Simulation summary

In the lab, Cs2O (R-3m) shows a formation enthalpy of -346 kJ/mol, or -1.2 eV/atom (anti-CdCl2 type). We ran LDA on anti-CdCl2-type Cs$_2$O (remark: doubtful: it includes the strain energy of another functional's geometry) and found that its ΔH$_f$ is -1.27 eV atom⁻¹. We ran PBEsol on Al1 Au1 Nd1 (space group #189) and found that its calculated band gap is 0.00 eV. When C2 Nb2 Si1 Ta2 (space group #160) (R3m-type order, 43% pairs of dissimilar atoms) is calculated with r2SCAN, the atomic volume is 14.0 Å^3/atom. When Bi1 Ge1 S2 Sc1 Y3 (space group #6) is calculated with HSE06, the atomic volume is 23.9 Å^3/atom. When chalcopyrite CdGeP2 (space group I-42d) is calculated with PBEsol, the optical transition energy (median) is 3.493 eV. When Cd3MnTe4 (space group R3m) (spins alternating (0001) planes) is calculated with LDA, the largest atomic spin magnetic moment is 4.487 μ_B. We ran r2SCAN on Cl4 Cs1 H2 K1 (space group #97) (in the unit cell of CsKH$_2$Br$_4$) and found that its electron effective mass is 0.47 m₀. When Cl6 Mn1 Ti1 (space group #148) is calculated with r2SCAN, the magnetization M is 0.62 μB per atom. We ran AM05 on I4 In1 O12 Rb1 (space group #5) (ε$_{biax}$ = +0.5% in the (001) plane) and found that its calculated direct gap E$_g$,dir is 3.013 eV. We ran LDA (VWN) on MnPt2Al (space group Cmmm) (+3% biaxial strain in the (010) plane) (remark: not the ground state) and found that its electronic DOS in a window of about ±0.2 eV centered on the Fermi energy is 0.599 states/eV per atom, its mean Fermi velocity ⟨v$_F$⟩ is 3.969 10⁵ m/s, its degree of spin polarisation around E$_F$ is -16.82 % and its largest atomic spin magnetic moment is 3.636 μ_B. We ran LDA on Al5 As3 Se3 (space group #25) (at p = 0.5 GPa) and found that its calculated band gap is 1.19 eV. When Pt1 S8 Ti3 (space group #166) is calculated with PET-MAD-S 1.6+D3(BJ) (machine-learned potential), the atomic volume is 19.4 Å^3/atom.